Task: estimate the r2SCAN meta-GGA result for L10 PtZn (space group P4/mmm).
Answer: electrical resistivity due to phonon scattering at room temperature in the direction of highest conductivity, calculated with r²SCAN 2.46 μΩ-cm, ρ_max/ρ_min over crystal directions in r2SCAN 1.49, phonon contribution to the electrical resistivity at 77 K (Ziman formula) 0.60 μΩ-cm, phonon-limited temperature coefficient of resistivity α (r2SCAN, 300 K) 0.35 % per K, Drude relaxation time at room temperature (r2SCAN) 26.8 fs and r2SCAN plasma frequency 7.61 eV

Task: estimate the r2SCAN meta-GGA result for ScMo2 (space group Fd-3m).
Answer: electrical resistivity due to phonon scattering at room temperature in the direction of highest conductivity, calculated with r²SCAN 23.17 μΩ-cm, ρ_max/ρ_min over crystal directions in r2SCAN 1, electrical resistivity due to phonon scattering at 77 K, calculated with Ziman's formula and the r2SCAN functional 3.81 μΩ-cm, phonon-limited temperature coefficient of resistivity α (r2SCAN, 300 K) 0.359 % per K, Drude relaxation time at room temperature (r2SCAN) 6.5 fs and r2SCAN plasma frequency 5.70 eV

Q: What does r2SCAN meta-GGA give for Tl2Sb (space group P-62m)?
A: The electrical resistivity due to phonon scattering at room temperature in the direction of highest conductivity, calculated with r²SCAN is 120.90 μΩ-cm, the ρ_max/ρ_min over crystal directions in r2SCAN is 1.49, the electrical resistivity due to phonon scattering at 77 K, calculated with Ziman's formula and the r2SCAN functional is 37.79 μΩ-cm, the phonon-limited temperature coefficient of resistivity α (r2SCAN, 300 K) is 0.336 % per K, the Drude relaxation time at room temperature (r2SCAN) is 3.9 fs and the r2SCAN plasma frequency is 2.85 eV.

Q: What does r2SCAN meta-GGA give for rock-salt NbC?
A: The electrical resistivity due to phonon scattering at room temperature in the direction of highest conductivity, calculated with r²SCAN is 23.32 μΩ-cm, the ρ_max/ρ_min over crystal directions in r2SCAN is 1, the phonon contribution to the electrical resistivity at 77 K (Ziman formula) is 3.00 μΩ-cm, the phonon-limited temperature coefficient of resistivity α (r2SCAN, 300 K) is 0.40 % per K, the Drude relaxation time at room temperature (r2SCAN) is 3.6 fs and the r2SCAN plasma frequency is 7.66 eV.

Q: What does r2SCAN meta-GGA give for B2 YbCd?
A: The electrical resistivity due to phonon scattering at room temperature in the direction of highest conductivity, calculated with r²SCAN is 11.77 μΩ-cm, the ρ_max/ρ_min over crystal directions in r2SCAN is 1, the electrical resistivity due to phonon scattering at 77 K, calculated with Ziman's formula and the r2SCAN functional is 2.58 μΩ-cm, the phonon-limited temperature coefficient of resistivity α (r2SCAN, 300 K) is 0.341 % per K, the Drude relaxation time at room temperature (r2SCAN) is 19.5 fs and the r2SCAN plasma frequency is 4.61 eV.

Task: estimate the r2SCAN meta-GGA result for Co2P (space group Fm-3m).
Answer: electrical resistivity due to phonon scattering at room temperature in the direction of highest conductivity, calculated with r²SCAN 4.59 μΩ-cm, ρ_max/ρ_min over crystal directions in r2SCAN 1, electrical resistivity due to phonon scattering at 77 K, calculated with Ziman's formula and the r2SCAN functional 0.41 μΩ-cm, phonon-limited temperature coefficient of resistivity α (r2SCAN, 300 K) 0.41 % per K, electron momentum relaxation time at room temperature (Drude model) 30.0 fs and r2SCAN plasma frequency 5.96 eV

Task: estimate the r2SCAN meta-GGA result for Au2HfIn (space group Fm-3m).
Answer: electrical resistivity due to phonon scattering at room temperature in the direction of highest conductivity, calculated with r²SCAN 19.20 μΩ-cm, ρ_max/ρ_min over crystal directions in r2SCAN 1, electrical resistivity due to phonon scattering at 77 K, calculated with Ziman's formula and the r2SCAN functional 4.42 μΩ-cm, phonon-limited temperature coefficient of resistivity α (r2SCAN, 300 K) 0.34 % per K, Drude relaxation time at room temperature (r2SCAN) 7.8 fs and r2SCAN plasma frequency 5.73 eV

Task: estimate the r2SCAN meta-GGA result for C15 TaV2.
Answer: electrical resistivity due to phonon scattering at room temperature in the direction of highest conductivity, calculated with r²SCAN 109.67 μΩ-cm, ρ_max/ρ_min over crystal directions in r2SCAN 1, electrical resistivity due to phonon scattering at 77 K, calculated with Ziman's formula and the r2SCAN functional 14.08 μΩ-cm, phonon-limited temperature coefficient of resistivity α (r2SCAN, 300 K) 0.38 % per K, Drude relaxation time at room temperature (r2SCAN) 4.3 fs and r2SCAN plasma frequency 3.21 eV

Task: estimate the r2SCAN meta-GGA result for SrPd2Ag3 (space group P6/mmm).
Answer: electrical resistivity due to phonon scattering at room temperature in the direction of highest conductivity, calculated with r²SCAN 5.81 μΩ-cm, ρ_max/ρ_min over crystal directions in r2SCAN 1.31, electrical resistivity due to phonon scattering at 77 K, calculated with Ziman's formula and the r2SCAN functional 1.45 μΩ-cm, phonon-limited temperature coefficient of resistivity α (r2SCAN, 300 K) 0.344 % per K, electron momentum relaxation time at room temperature (Drude model) 25.0 fs and r2SCAN plasma frequency 5.32 eV

Task: estimate the r2SCAN meta-GGA result for cubic antiperovskite La3AlN.
Answer: electrical resistivity due to phonon scattering at room temperature in the direction of highest conductivity, calculated with r²SCAN 40.89 μΩ-cm

Q: What does r2SCAN meta-GGA give for YPd2Si2 (space group I4/mmm)?
A: The electrical resistivity due to phonon scattering at room temperature in the direction of highest conductivity, calculated with r²SCAN is 8.70 μΩ-cm, the ρ_max/ρ_min over crystal directions in r2SCAN is 2.41, the electrical resistivity due to phonon scattering at 77 K, calculated with Ziman's formula and the r2SCAN functional is 2.28 μΩ-cm, the relative temperature coefficient of the electron-phonon resistivity, d(ln ρ)/dT, at room temperature is 0.37 % per K, the Drude relaxation time at room temperature (r2SCAN) is 11.0 fs and the r2SCAN plasma frequency is 5.57 eV.

Task: estimate the r2SCAN meta-GGA result for Ca3TlN (space group Pm-3m).
Answer: electrical resistivity due to phonon scattering at room temperature in the direction of highest conductivity, calculated with r²SCAN 33.14 μΩ-cm, ρ_max/ρ_min over crystal directions in r2SCAN 1, phonon contribution to the electrical resistivity at 77 K (Ziman formula) 6.55 μΩ-cm, phonon-limited temperature coefficient of resistivity α (r2SCAN, 300 K) 0.354 % per K, Drude relaxation time at room temperature (r2SCAN) 10.3 fs and r2SCAN plasma frequency 3.78 eV